Computed values

1. InBi, (100) film, about 7 Å thick: DFT-PBE work function 4.0 eV